Computed values

Compound	Space group	Case	Theory	Result	experimental value
MgGe2ZnO4	P3m1	-	DFT (PBEsol)	E<sub>f</sub> -1.36 eV per atom	-
omega-Ti	-	under an applied pressure of 12 GPa	vdW-DF	calculated electronic band gap 0.00 eV	Ti (hexagonal) at ambient pressure: band gap = 0 eV (a metal, no gap)